amorphous InGaZnO4 of low density (5.24 g/cm³), O atom (bonded to 2 In and 2 Zn at 1.92 to 2.23 Å), defect-free, quenched sample 5 by DFT (r2SCAN) (remark: such values missed their lab check; a learned potential made the glass) => quadrupole coupling C_Q of ¹⁷O 1.65 MHz, field-gradient asymmetry η 0.76